DSH predicts that Mg substituting for In (site 1 of 2) in ZnIn2GeO6 (space group R3) (1 in 8) (remark: doubtful: the run may have ended in a false, metastable or unconverged electronic or spin state) has a calculated max. energy gap near E<sub>F</sub> of 3.533 eV, a calculated E<sub>LUMO</sub> − E<sub>HOMO</sub> of 0.000 eV and a largest single-site spin moment (m<sub>max</sub>) of 0.173 μ_B. LDA predicts that a substitutional Sb impurity at the S site (SbS) (next to 3 Re) in Re<sub>3</sub>TaS<sub>4</sub>Te<sub>4</sub> (space group R3m, rhombohedral) (1-in-16 replacement) has a mean density of states in a window of roughly ±0.4 eV centred on E<sub>F</sub> of 0.448 states/eV per atom.